crystal	symmetry	case	method	remark	result
Ru(CO)_ads → Ru_ads + CO_ads on ruthenium (10-15)	-	-	optB88-vdW//rev-vdW-DF2	this method puts whole depositions too far uphill	ΔrE for separately adsorbed species -0.01 eV
clean Si(100)-p(2×2) buckled-dimer surface after addition of 5.1 H atoms per nm²	-	recoil ejection of SiH from the surface, T = 0 K, supercell area 1.18 nm², outward normal recoil of the whole SiH species, with its Si atom 1.39 Å deeper than the topmost atom and 3 Si–Si bonds to the surface	RPBE on r2SCAN geometries	the same calculation in r2SCAN missed its lab check on differences between elements' cohesive energies	energy to remove a neutral SiH fragment to infinity without any relaxation 6.28 eV
adsorbate-free Mo(110) against non-crystalline Si3N4 with 4.3 NH2 and 4.3 NH per square nanometre	-	initial uptake of MoO2Br2 with no inhibitor, P_prec = 10 Pa	transition-state theory on r2SCAN+rVV10 (no better than guessing on published processes)	this method missed its lab check on sticking probabilities; first steps on ideal surfaces, not a film's selectivity; one patch of a glass that a learned potential made; the slab has a lower form; this approach missed its lab check on selectivity; uptake on Mo(110) may be too high	log10 uptake rate on Mo(110) minus log10 uptake rate on Si3N4 at 250 °C 0.0; log10 uptake rate on Mo(110) minus log10 uptake rate on Si3N4 at 400 °C 0.0; log10 uptake rate on Mo(110) minus log10 uptake rate on Si3N4 at 550 °C 0.2
homogeneous gas-phase silylation step MoO2F2 + SiHCl3 → MoO2(SiCl3)F + HF	-	-	ωB97X-D3(BJ)	-	H-F distance (new bond, second product) 0.93 Å; Mayer's bond order for the new hydrogen-fluorine bond in the second-listed product 0.97
SiHCH3 adsorbed on Si-terminated PtSi(011) (axes b < a < c)	-	-	rev-vdW-DF2	-	net Bader charge of the adsorbate 0.46 e; ΔΦ (after minus before adsorption) at one adsorbate per 1.58 nm² -0.27 eV; highest adsorbate normal-mode frequency (harmonic approximation) 3033 cm^-1
a-In–Ga–Zn–O with cation ratio In:Ga:Zn = 2:1:1	-	O atom (neighbours In at 2.08 Å (which has 6 O), In at 2.15 Å (4 O), In at 2.15 Å (5 O), In at 2.57 Å (5 O); 3.49 Å from the defect) at an O vacancy (charge 0; the missing O was bonded to 4 In; nearest metals In at 1.9 Å, In at 2.2 Å, In at 2.6 Å, In at 2.7 Å and Zn at 3.2 Å), spectrum broadened by 1 eV, photon energies calibrated using the experimental ZnO peak	r2SCAN with a full core hole	not checked against measurements; a learned potential made the glass	O K-edge XAS peak cross-section (1st of 3 peaks) 1.08 Mb; O K-edge absorption cross section at the 2nd of 3 peaks 0.57 Mb; oxygen K-edge X-ray absorption cross section at peak 3 of 3 0.46 Mb
gaseous Ge(NCO)4	-	name: tetrakis(isocyanato)germane	ωB97M-V//ωB97X-D3(BJ)	-	ΔE_relax (cation, neutral geometry → cation geometry) -0.57 eV
SiOCN glass (H atomic fraction 11%, model stoichiometry Si40O40N18C10H14)	-	one Ne atom	r2SCAN on r2SCAN+rVV10 geometries	not checked against measurements; the glass is a bond-switching model; in some cells the top is approximate, as no saddle converged	median permeation barrier over 5 cells (highest point on the lowest-barrier path through the glass, relative to the free gas) 0.38 eV; median Ea for diffusion (highest transition state on the easiest route through the glass vs. the most stable site, n = 5 cells) 0.44 eV
low-cristobalite SiO2(101) (single-silanol coverage: 4.9 nm⁻²)	-	band of the bend of OH bonded to Si (the higher in wavenumber of 2 such; one mode per cell) at the reacting site after the step O-HfCl3* + N2H4 → O-HfCl2(NHNH2)* + HCl (earlier: HfCl4 binds at O-H and loses Cl as HCl), lateral cell size 1.6 nm²	rev-vdW-DF2	not checked against measurements; the product may have lower forms	infrared intensity I⊥ (per cell, field perpendicular to the surface plane) 0.0 km/mol
ionizing electron–WCl(OH) collision in the gas phase that yields the WCl cation, a neutral OH fragment and 2 free electrons	-	-	PBE0-D3(BJ)//ωB97X-D3(BJ)	not checked against measurements; a ground state's spin is unsure	reaction threshold energy from thermochemistry at 0 K 12.71 eV
amorphous-phase InGaZnO4	-	O atom (neighbours Ga at 1.80 Å (which has 4 O), Zn at 1.92 Å (4 O), Zn at 1.98 Å (5 O)), pristine structure from quench run 8, 1 eV line broadening, absolute energy scale set by the measured peak of ZnO	r2SCAN with half a core hole	not checked against measurements; a learned potential made the glass	O K-edge XAS peak cross-section (1st of 2 peaks) 0.89 Mb; O K-edge absorption cross section at the 2nd of 2 peaks 0.75 Mb
B2 PdBe	Pm-3m	-	RPBE	not checked against measurements; the lattice has imaginary phonons at 295 K in one or more functionals	ballistic conductance per unit area across the (001) plane 0.917 ×10¹⁵ S/m²; ballistic conductance per unit area across the (110) plane 0.918 ×10¹⁵ S/m²; ballistic conductance per unit area across the (111) plane 0.956 ×10¹⁵ S/m²; mean ballistic G/A, averaged over all planes 0.933 ×10¹⁵ S/m²
electron-impact fragmentation of SiFBrI gas into the cation SiFBr⁺ and the atomic anion I⁻	-	-	PBE0-D3(BJ)//ωB97X-D3(BJ)	not checked against measurements	reaction threshold energy from thermochemistry at 0 K 8.30 eV
the reaction CH2CHCCH2* → CH2CCHCH* + H* on Rh(111)	-	-	harmonic transition-state theory on optB88-vdW//rev-vdW-DF2	the same calculation in rev-vdW-DF2 missed its lab check on barriers	log₁₀ of the forward rate constant kf (s⁻¹) at 200 °C 8.2; log₁₀ of the forward rate constant kf (s⁻¹) at 300 °C 9.0; log₁₀ of the forward rate constant kf (s⁻¹) at 400 °C 9.7; lg(k_rev/s⁻¹) at 300 °C, site-normalised, unit coverages 8.2
tetragonal (P42/nmc) Hf0.5Zr0.5O2:Al with Al at a cation-site fraction of 6.25% and compensating V_O at an O-site fraction of 1.56%	-	film constrained in plane to the (001) net of the polar phase, biaxially strained by +1%, own lowest-energy orientation, alloy modeled by one Hf15Zr15Al2O63 SQS	r2SCAN+rVV10	not checked against measurements; the tetragonal cell is distorted, and is tetragonal only on average	mean high-frequency relative permittivity 4.71
beta-Ga2O3	C2/m	C on O's site next to a vacancy of O, charge +1, spin 1/2, on the O site with 3 Ga at a mean 1.91 Å and the O site with 4 Ga at a mean 2.01 Å, about Cs symmetry, nucleus: Ga with 4 O at 1.82 to 1.86 Å, 4.47 Å from the atom with the most spin, mean of 2 alike	PBEsol on HSE06 geometries	this charge is never the stable one	⁶⁹Ga quadrupole coupling constant 16.1 MHz; Voronoi atomic spin population ρ 0.003 electrons